BLYP+U gives Mn2SeSO8 (space group Amm2) (remark: doubtful: it includes the strain energy of another functional's geometry) an energy of mixing ΔE_mix (reference states: MnSO₄ and MnSeO₄, both in space group Cmcm) of 6.711 meV atom⁻¹.